Calculated properties

KH2N (#11) by DFT-HSE06 -> computed Eg^dir 3.743 eV
ZrTi2Pd3Zn6 (#44) by r2SCAN+D3(BJ) -> electronic density of states near the Fermi level (within about 0.4 eV) 0.435 states/eV per atom, energy of mixing ΔE_mix (reference states: TiPdZn2 and ZrPdZn2, both in space group F-43m) 2.750 meV/atom